DFT results

4Ha-TaSe2 was studied in r²SCAN+rVV10, where its density of states within about 0.4 eV of the Fermi level equals 0.634 states/eV per atom.
A neutral W-on-Pt antisite (site 2 of 2) in WPt3 [Pmmn] (32-atom cell) was studied in PBEsol, where its density of states within about 0.4 eV of the Fermi level equals 0.645 states/eV per atom.
Within HISS, tellurium-site sulfur (STe) in a sheet of Zr3Se4Te2 (S doping level: 25%) is found to have a calculated widest gap near the Fermi level of 1.002 eV and a calculated gap between filled and empty levels of 1.002 eV.
the francium cesium gold selenide FrCsAu6Se4 [C2/m] was studied in HSE06, where its calculated band gap equals 2.82 eV.
Within r²SCAN, a neutral interstitial oxygen atom (O_i) in palladium copper boride Pd5Cu5B2 [F-43m] (24-atom supercell) is found to have a density of states within about 0.4 eV of the Fermi level of 0.325 states/eV per atom.
Sc4RhNi2 [R-3m] was studied in vdW-DF-cx, where its density of states within about 0.2 eV of the Fermi level equals 0.624 states/eV per atom.
Fe2Pt2PdNi [Cm] was studied in PBEsol+DMFT, where its calculated band gap equals 0.00 eV.
CoPTe [P213] was studied in HSE06 (remark: doubtful: it includes the strain energy of another functional's geometry), where its formation energy equals -0.29 eV/atom.
NaLiMnBr2Cl2 [Pm] was studied in r²SCANh, where its calculated band gap equals 4.37 eV.
P substituting for S (site 5 of 5) in Hf2Zr2S5Se3 [P3m1] (1 in 15) was studied in HSE06+D3(BJ) (remark: doubtful: it includes the strain energy of another functional's geometry), where its substitution energy equals 3.29 eV.
Magnesium-site lithium (LiMg) (12-fold site) in intermetallic Mg8LaZn4 [C2/m] (1 out of 16) was studied in HSE06 (remark: doubtful: it includes the strain energy of another functional's geometry), where its substitution energy equals -0.09 eV.
Indium-site antimony (SbIn) (site 1 of 2) in indium gallium telluride In3Ga2Te5 [C2/m] (Sb doping level: 11.1%) was studied in HSE06, where its density of states within about 0.4 eV of the Fermi level equals 0.354 states/eV per atom.
Within vdW-DF-cx, the (11-20) surface of InGaP2 [P3m1] (6.0 Å film) is found to have an ionization potential of 5.42 eV.
The (100) surface of Pt5Al [C2/m] (11.5 Å film) was studied in HISS, where its density of states within about 0.2 eV of the Fermi level equals 0.501 states/eV per atom.
Within LDA, InB2NSb2 [Cm] (remark: doubtful: the average over energy may be far from the value at the Fermi level itself, and can even change the other way) is found to have a density of states within about 0.4 eV of the Fermi level of 0.104 states/eV per atom.
Within optPBE-vdW, a (111)-oriented film of yttrium aluminum carbide Y6Al2C (with a thickness of about 11 Å, orientation given in the ordered crystal's own axes) is found to have a work function of 3.72 eV.
Within PBEsol, a neutral Sb vacancy (next to 2 Al and 2 Ga) in GaAlSb2 [P-4m2] (48-atom cell, from the pure elements) is found to have a formation energy of 3.01 eV.
A (101) slab of barium strontium bismuth oxide Ba2Sr4Bi3O2 [I4/mmm] (d_slab = 9.9 Å) was studied in r²SCAN, where its surface energy equals 0.57 J/m2.
intermetallic TiTa5NiPt [Pmm2] was studied in HSE12s, where its density of states within about 0.4 eV of the Fermi level equals 0.557 states/eV per atom and its energy of mixing from TiTa5Pt2 and TiTa5Ni2 in the P-4m2 structure equals 4.894 meV/atom.
Within r²SCAN+rVV10, Ag substituting for Ni (site 2 of 3) in Co2Pt2Ni3 [R3m] (16.7% Ag) is found to have a density of states within about 0.4 eV of the Fermi level of 0.973 states/eV per atom, a spin polarisation near the Fermi level of -68.43 %, a net spin moment of the cell of 12.76 μB and a largest spin moment on one atom of 2.100 μB.
a (11-20)-oriented BaCdOS surface [P63mc] (d_slab = 10.4 Å) was studied in r²SCAN+D3(BJ), where its ionization potential equals 4.76 eV.
The (110) surface of FeCo4Al5 [P4/mmm] (8.0 Å film) was studied in PBEsol, where its work function equals 4.87 eV.
A (110) slab of tin cobalt germanide SnCoGe [F-43m] (d_slab = 14.5 Å) was studied in HSEsol (remark: doubtful), where its density of states within about 0.2 eV of the Fermi level equals 0.404 states/eV per atom.
Within rev-vdW-DF2, Pb7SnSe3Te5 [P1] is found to have a calculated gap between filled and empty levels of 0.158 eV.
The neutral nickel vacancy (VNi) (site 4 of 5) in intermetallic PtPd2Ni5 [Pmm2] (32-atom supercell) was studied in EV93, where its density of states within about 0.4 eV of the Fermi level equals 1.359 states/eV per atom, its spin polarisation near the Fermi level equals -63.75 %, its net spin moment of the cell equals 18.34 μB and its largest spin moment on one atom equals 0.835 μB.
a (11-20)-oriented Sr2CN2F2 surface [P-3m1] (d_slab = 8.0 Å) was studied in HSE06, where its calculated band gap equals 3.79 eV.
Within PBEsol, a (110)-oriented Ga3As2Sb surface [Cmc21] (d_slab = 4.0 Å) is found to have an electron affinity of 3.72 eV.
Within r²SCAN+D3(BJ)-ATM, a (001)-oriented intermetallic ScPdIn2 surface [Cmcm] (d_slab = 14.5 Å) is found to have a density of states within about 0.2 eV of the Fermi level of 0.439 states/eV per atom.
Within r²SCAN, ScInSe2 [R-3m] is found to have a volume of 25.6 Å³/atom.
Platinum-site palladium (PdPt) in intermetallic YPtCuGa2 [P4/nmm] (1 out of 6) was studied in HSE06, where its density of states within about 0.4 eV of the Fermi level equals 0.401 states/eV per atom.
Within WC, Sc substituting for Sn in Cu2HgSnTe4 [I-42m] (1 in 4) (remark: doubtful: it includes the strain energy of another functional's geometry) is found to have a substitution energy of -1.62 eV.
intermetallic Ni7Li5 [Pmm2] was studied in HSE06, where its density of states within about 0.4 eV of the Fermi level equals 0.269 states/eV per atom, its spin polarisation near the Fermi level equals -14.63 % and its largest spin moment on one atom equals 0.803 μB.